Compound  Space group  System  Method  Remark  Result
a-In–Ga–Zn–O with cation ratio In:Ga:Zn = 1:3:2  -  O atom (bonded to 1 In, 1 Ga and 2 Zn at 1.83 to 2.22 Å), defect-free, melt-quenched sample 6  LAK on r2SCAN geometries  such values missed their lab check; a learned potential made the glass  C_Q (e²qQ/h) of ¹⁷O -3.98 MHz
AlN(10-10), with one OH on each top Al and one H on each top N  -  band of the symmetric Si-C stretch of CH3 bonded to Si (one mode per cell) at the reacting site after the step O-H* + SiMe3(NMe2) → O-SiMe3* + HNMe2, 0.9 nm² cell  rev-vdW-DF2  the product may have lower forms  harmonic vibrational frequency 629 cm^-1
an extra Be atom in organosilicate glass (SiCOH) with two methyl groups to three Si  -  Fermi level at mid-gap  HSE06 on r2SCAN geometries  not checked against measurements; the glass is a bond-switching model; no lower charge was tried  q of the most stable charge state 0.00 e
Ga(OH)2(H2O)-AsH2 + H2O2 reaction in water (Ga–As bond oxidation, cluster model of GaAs)  -  microsolvated by 6 additional waters, etchant at 1 mol L⁻¹, alternative to the lowest-energy path found, oxidation in a single step  ωB97M-V/C-PCM//B3LYP-D4  this method missed its lab check; a closed shell was kept, though an open one is lower; probably too high, as this functional overestimates saddles with a long O-O bond; the metal has fewer neighbors than in many solids, so may react far more easily than its film; the metal may hold too few waters; ωB97M-V's barriers on metals are below measured ones  maximum Gibbs energy rise from the reactants or any minimum to a later transition state at 25 °C 135.6 kJ mol⁻¹
cubic gallium(III) phosphide (GaP)  F-43m, No. 216  primary knock-on phosphorus atom, 144-atom simulation box at 0 K, one trajectory at recoil energy 15.7 eV, 4 bonded Ga neighbours, knock-on along [1 0.08 0.09] at 55° to the direction towards one of them, Ga atom 4.3 Å forward along the recoil axis and 1.4 Å off it  r2SCAN molecular dynamics  -  PKA kinetic energy at t = 39.7 fs 2.92 eV; PKA kinetic energy at t = 57.13 fs 1.24 eV; PKA kinetic energy at t = 89.73 fs 0.28 eV; PKA kinetic energy at t = 131.38 fs 0.62 eV; PKA kinetic energy at t = 196.56 fs 0.80 eV; PKA kinetic energy at t = 289.37 fs 0.34 eV
α-cristobalite SiO2(101) surface with 4.9 single silanol groups per nm²  -  band of the O-H stretch of hydrogen-bonded OH bonded to Si (one mode per cell) at the reacting site before the step O-HfCl3* + H2Se → O-HfCl2(SeH)* + HCl (earlier: HfCl4 binds at O-H and loses Cl as HCl), computational cell 1.6 nm² in area  PBEsol  -  mean bond length ⟨r⟩ of the stretching bonds 0.985 angstrom
monoclinic HfO2  P21/c  Tc on Hf's site, charge -1, spin 1, about C1 symmetry, nucleus: Tc with 6 O at 2.00 to 2.23 Å, part of the defect and with the most spin  DD-PBE0 on HSE06 geometries  not checked against measurements  e²qQ/h of ⁹⁹Tc -56.0 MHz
a-In–Ga–Zn–O with cation ratio In:Ga:Zn = 1:2:1  -  12 O atoms (those within 4 Å of the defect) at an O vacancy (charge 0; the missing O was bonded to 1 In and 2 Ga; nearest metals Ga at 1.6 Å, Ga at 1.6 Å, In at 2.9 Å, Ga at 3.1 Å and Zn at 3.1 Å)  r2SCAN  not checked against measurements; a learned potential made the glass  mean initial-state ΔE_B(O 1s) relative to the same atoms with no defect -0.02 eV
Si2H6 adsorbed on Ru/Si-terminated CsCl-type RuSi(110) precovered with 13.4 O per nm²  -  0.97 nm² cell  rev-vdW-DF2  this method missed its lab check on clean surfaces; the surface itself rearranges; it may split as it lands; the layer has a lower arrangement that the search missed; may include a further rebuilding of the surface  energy of adsorption (negative = exothermic) -0.39 eV
In-doped layered hexagonal GaN (16.7% of cation sites, layers held flat)  -  in-plane lattice fixed to that of wurtzite (0001) at 0% biaxial strain, one Ga40In8N48 special quasirandom structure  PBEsol  the same calculation in HSE06 missed its lab check  calculated E_gap (counting any defect levels) 1.51 eV
dimerized Si(100) (2×1) with a single Br chemisorbed on every dimer atom  -  one impact of a neutral 25 eV Xe atom, incident along the surface normal, aim point 0.1 Å from the topmost Si, trajectory 0.77 Å from Br (2.1 Å above the top) and 0.10 Å from a top Si, T = 0 K  r2SCAN molecular dynamics  one trajectory, not a mean  residual kinetic energy of the retained atoms when the run ends at 699 fs 3.58 eV; final ΔE_pot (t = 699 fs) 9.78 eV; total energy absorbed by the damping that represents the bulk at the final time of 699 fs 9.87 eV
parallel-stacked AlTe bilayer (GaSe structure) along the AbbA BccB → AbbA CaaC sliding path  -  anion positions in capital letters, lowest atomic plane first  r2SCAN+rVV10  not checked against measurements  monolayer 2D elastic constant C11 66.3 N/m; monolayer 2D elastic constant C12 15.8 N/m
cubic boron nitride (BN)  F-43m, No. 216  (S_{N} + C_{B}) complex, charge +1, spin 1/2, about C3v symmetry, nucleus: B with 4 N at 1.55 to 1.61 Å, 2.6 Å from the atom with the most spin, mean of 6 alike  HSE06  in a test radical the isotropic part was over 25% off the all-electron value  isotropic ¹¹B hyperfine coupling constant 3.15 MHz; ¹¹B anisotropic hyperfine constant b (A∥ = a + 2b) 1.05 MHz
decomposition of surface-bound RhCl(PF3)2 to surface-bound Rh(PF3)2 and Cl on Rh(111) with 7.6 coadsorbed CO per nm²  -  slab area 1.57 × 10⁻¹⁴ cm² per cell  harmonic transition-state theory on optB88-vdW//rev-vdW-DF2  the same calculation in rev-vdW-DF2 missed its lab check on clean surfaces' barriers; may be too fast, as any rise to the separated fragments isn't counted  log10 of the forward rate coefficient in s⁻¹ at 200 °C 10.4; log10 of the forward rate coefficient in s⁻¹ at 300 °C 10.8; log10 of the forward rate coefficient in s⁻¹ at 400 °C 11.1; log10(s_r) at 300 °C, with s_r the reactive sticking coefficient without blocking by the layer 0.0
amorphous In-Ga-Zn oxide (In:Ga:Zn = 3:2:1)  -  O atom (bonded to 2 In and 2 Ga; 3.27 Å from the defect) at an O vacancy with one H 3.5 Å away (charge -1; as H on metal; the missing O was bonded to 1 Ga and 3 Zn; the metals nearest to the vacant site are Zn at 1.5 Å, Ga at 1.7 Å, Zn at 2.0 Å, In at 3.3 Å and Ga at 3.5 Å)  HSE06 on r2SCAN geometries  such values missed their lab check; a learned potential made the glass; metals trap two of the electrons, and in HSE06 such forms are almost never as stable as charge +1  C_Q (e²qQ/h) of ¹⁷O -1.73 MHz
a-In–Ga–Zn–O with cation ratio In:Ga:Zn = 2:3:1  -  Ga atom (neighbours O at 1.84, 1.89 and 1.90 Å; H at 1.62 Å; nearest metal Ga at 3.01 Å; 1.62 Å from the defect) at an O vacancy holding two H (charge +2; as one H on metal and a hydroxyl; the missing O was bonded to 1 In, 2 Ga and 1 Zn; nearest metals Ga at 1.8 Å, Ga at 2.3 Å, In at 2.4 Å, Zn at 2.8 Å and Ga at 3.4 Å)  r2SCAN ΔSCF  not checked against measurements; a learned potential made the glass; without the cell's charged background, about 0.2 eV higher per unit of positive charge  Ga 2p BE shift vs. mean Ga BE of the defect-free film -0.04 eV
2H-phase WSe2 (P63/mmc) with 1% Br-for-Se substitution (dopant concentration 3.2×10²⁰ cm⁻³)  -  layered bulk, neutral dopants in a periodic supercell, undoped r2SCAN+rVV10 lattice parameters, without SOC  r2SCAN on r2SCAN+rVV10 geometries  the same calculation in HSE06 missed its lab check  calculated band gap change of the undoped host at the same electron concentration in a jellium background -0.001 eV; optical mass of the pristine host at the same free-electron density with compensating jellium 0.544 m_0; unscreened free-carrier plasma energy of the undoped crystal with as many electrons and a uniform neutralising background 0.904 eV
tetragonal germania  -  Os_{Ge}, charge 0, spin 1, about D2h symmetry, nucleus: O with 2 Ge at 1.88 Å and 1 Os at 1.95 Å, 1.95 Å from the atom with the most spin, mean of 2 alike  r2SCAN on HSE06 geometries  in a test radical the isotropic part was over 25% off the all-electron value  ¹⁷O isotropic hyperfine coupling constant -4.02 MHz; anisotropic ¹⁷O hyperfine coupling constant b (A∥ = a + 2b) -4.98 MHz
reaction Si2H6* → 2 SiH3* on Co/Si-terminated CoSi(100) precovered with 1.9 (EtCp) per nm²  -  slab area 1.56 × 10⁻¹⁴ cm² per cell  r2SCAN+rVV10//rev-vdW-DF2  the same calculation in rev-vdW-DF2 missed its lab check on clean surfaces' barriers; it may split as it lands; the barrier may be too high, as the path starts above the reactants' lowest state; a lower path, on which other bonds change too, may exist; the slab's lower magnetic state isn't used  activation barrier relative to the adsorbed reactant 1.33 eV
near-interface Si dangling bond with three O back-bonds at SiO2/Si(110)  -  4.3 Å into the amorphous SiO2 from interface 2, total charge 0, reaction: Si-H + H′2 → Si-H′ + HH′  HSE06 + transition-state theory with a kT/h prefactor  one path at one site in one model; a doubtful saddle; an unconfirmed saddle; this method missed its lab check  decadic logarithm of the forward rate constant in 1/s, corrected for zero-point energy, at 125 °C -18.4; decadic logarithm of the forward rate constant in 1/s, corrected for zero-point energy, at 400 °C -5.4; common logarithm of the zero-point-corrected back-reaction rate in s⁻¹ at 125 °C -19.7; common logarithm of the zero-point-corrected back-reaction rate in s⁻¹ at 400 °C -6.1
CuCl2(s)  C2/m  etch reaction CuCl2(s) + 2 Hacnac(g) → Cu(acnac)2(g) + 2 HCl(g) (acnac = 4-iminopent-2-en-2-olate)  rev-vdW-DF2//r2SCAN+rVV10  only r2SCAN+rVV10 has a lab check's verdict  net reaction energy per atom removed 1.34 eV
a-In–Ga–Zn–O with cation ratio In:Ga:Zn = 2:1:3  -  O atom (bonded to 2 In and 2 Zn at 1.90 to 2.30 Å), defect-free, melt-quenched sample 3  LAK on r2SCAN geometries  such values missed their lab check; a learned potential made the glass  C_Q (e²qQ/h) of ¹⁷O -2.10 MHz
a-In–Ga–Zn–O with cation ratio In:Ga:Zn = 1:4:1  -  Zn atom (neighbours O at 1.94, 2.01 and 2.03 Å; H at 1.62 Å; nearest metal Ga at 2.92 Å; 1.57 Å from the defect) at an O vacancy holding one H (charge +1; as H on metal; the missing O was bonded to 2 Ga and 1 Zn; nearest metals Zn at 1.6 Å, Ga at 1.7 Å, Ga at 3.1 Å, Ga at 3.1 Å and Ga at 3.3 Å)  r2SCAN ΔSCF  not checked against measurements; a learned potential made the glass; without the cell's charged background, about 0.2 eV higher per unit of positive charge  Zn 2p BE shift vs. mean Zn BE of the defect-free film 0.21 eV
hexagonal zirconium diboride (ZrB2)  P6/mmm, No. 191  AlB2-type phase, stretched in the [2-1-10] direction under uniaxial stress conditions  RPBE  past the first instability in r2SCAN  σ_true (tension, ε = 12.5%) 43.9 GPa; σ_true (tension, ε = 15%) 48.6 GPa; σ_true (tension, ε = 17.5%) 51.9 GPa; σ_true (tension, ε = 20%) 54.3 GPa; σ_true (tension, ε = 22.5%) 55.6 GPa; σ_true (tension, ε = 25%) 56.1 GPa